DFT results

According to PBE, HfAl2BaO6 [R32] has a hole mass (harmonic mean over directions) of 1.075 m_e. According to PBEsol, AlGaIn2S6 [R3] has a hole mass (harmonic mean over directions) of 0.634 m_e. At the GFN1-xTB (tight binding) level, GeSi7 [Pmm2] (+4.5% shear strain between [100] and [010]) (remark: doubtful: the gap is so narrow that the bands may be inverted) shows a hole mass (harmonic mean over directions) of 0.274 m_e. According to GLLB-SC, Ti2BiKO6 [Fm-3m] (remark: doubtful) has a hole mass (harmonic mean over directions) of 1.441 m_e. According to PBE, SnPbK2I6 [P4/mmm] has a hole mass (harmonic mean over directions) of 0.089 m_e. According to PBE, Mg5S2Se2Te [R3m] has a hole mass (harmonic mean over directions) of 0.491 m_e. According to PBE, Mg4ZrSiO8 [C2/m] (remark: doubtful) has a hole mass (harmonic mean over directions) of 3.300 m_e. At the GLLB-SC level, cubic CaTiO3 [Pm-3m] (at 1.5 GPa) (remark: doubtful) shows a hole mass (harmonic mean over directions) of 1.501 m_e. According to PBE, TiSiC2 [P63mc] (-4.5% uniaxial strain along [1-100]) has a hole mass (harmonic mean over directions) of 0.473 m_e, an energy relative to the unstrained cell of 20.86 meV/atom and a uniaxial stress, positive in tension of -12.37 GPa. At the PBE+D3(BJ) level, HfZrS4 [P-3m1] (-4.5% uniaxial strain along [1-100], other dimensions held) shows a hole mass (harmonic mean over directions) of 0.320 m_e, an energy relative to the unstrained cell of 21.71 meV/atom and a uniaxial stress, positive in tension of -7.149 GPa. At the PBE+D3(BJ) level, Pb2RbI5 [I4/mcm] shows a hole mass (harmonic mean over directions) of 0.930 m_e, a shear modulus (Hill average) of 10.21 GPa, a Young's modulus (Hill average) of 25.49 GPa, an elastic constant C11 of 31.57 GPa and an elastic constant C12 of 17.39 GPa. According to PBE, InScY2N4 [R3m] (-1.5% biaxial strain in the (0001) plane) has a hole mass (harmonic mean over directions) of 0.435 m_e, an energy relative to the unstrained cell of 7.580 meV/atom and a mean in-plane stress, positive in tension of -5.978 GPa. At the PBEsol level, TiWO5 [I4mm] (remark: doubtful) shows a hole mass (harmonic mean over directions) of 1.440 m_e. According to PBEsol, TiSiO4 (titanium orthosilicate) [P2/c] (at 16 GPa) (remark: doubtful) has a hole mass (harmonic mean over directions) of 1.526 m_e. At the PBEsol level, ordered Mg0.5Zn0.5O [Cm] (remark: doubtful) shows a hole mass (harmonic mean over directions) of 0.908 m_e. According to r2SCAN+D3(BJ), ordered InSe0.75S0.25 [R3m] (at 4 GPa) has a hole mass (harmonic mean over directions) of 0.227 m_e.